Simulation summary

Ga2Mn2Ni3Ru (R3m) by r2SCAN → volumetric mass density 8.75 g/cm3, energy relative to competing phases 18 meV per atom, crystal binding energy relative to isolated atoms 4.41 eV atom⁻¹, DOS at the Fermi level 0.41 per eV per atom